DFT results

Crystal	Symmetry	Functional	Remark	E$_{form}$ [eV atom⁻¹]
NbRu5Al4	P4/mmm	HSE06	doubtful: it includes the strain energy of another functional's geometry	-0.82
C$_{2}$GeTa$_{2}$Zr$_{5}$	No. 139	HSE06	-	-0.04
LaCuOS	P4/nmm	HSE06	-	-2.23
CdO$_{4}$Y$_{2}$	No. 63	r2SCAN	-	-3.00